Simulation summary

formula  space group  theory  result
tetragonal TlSe  I4/mcm  r2SCAN+rVV10  average Bader volume of Tl 25.7 Å³; average Bader volume of Se 30.9 Å³
diarsenic triselenide  No. 62  r2SCAN+rVV10 shifted to the HSE06 gap  calculated absorption edge offset above Eg 0.12 eV; optical absorption edge at 10 μm⁻¹ (direct transitions only) 1.78 eV; α at 589 nm (direct transitions only) 23 per μm; η_max of an ideal 0.5 μm thick solar cell (direct transitions only) 28.5 %
Na₄Ca₂TiP₄  No. 9  r²SCAN  valence-band hole effective mass at an angle of 8° to the reciprocal axis c* 1.6 m_e; hole effective mass at 8° from the a axis 3.0 m_e; hole effective mass along the b axis 8.0 m_e
Cs₂PaI₂Br₄  No. 12  r2SCAN+rVV10  electron effective mass along the a axis 4.3 m_e; me* along b 11 m_e